| Crystal | Case | Method | Remark | Bader charge on the reacting Al atom in the transition state [e] | Bader charge on the reacting C atom in the transition state [e] |
|---|---|---|---|---|---|
| bare (111) face of copper | reaction AlEt3 → AlEt2* + Et* (AlEt3 = triethylaluminium), surface cell area 0.88 nm² | r²SCAN+rVV10 | crowded by its periodic images | 2.07 | -0.30 |